Calculated properties

## ScYO3 in Cm, #8
DFT-PBEsol results
energy of formation: -3.5 eV per atom

## Sc2InGaB2N6 in C2
PET-MAD-S 1.6+D3(BJ) (machine-learned potential) results
energy of formation: -0.9 eV per atom

## AuBiSSe in R3m
PBE+D4 results
remark: doubtful: it includes the strain energy of another functional's geometry
energy of formation: 0.0 eV per atom

## Ge3Si in P-3m1
PET-MAD-S 1.6 (machine-learned potential) results
energy of formation: 0.0 eV per atom

## Sr2ZrTiO6 in Fm-3m, #225
WC results
energy of formation: -3.5 eV per atom

## AuCu3As2 in P-4m2
DFT (LDA) results
energy of formation: 0.1 eV per atom

## Pb2HgSeTe2 in I4mm, #107
DFT (LDA) results
remark: doubtful: it includes the strain energy of another functional's geometry
energy of formation: -0.2 eV per atom

## Ce2BiO2 in I4/mmm, #139
DFT-PBEsol results
energy of formation: -2.6 eV per atom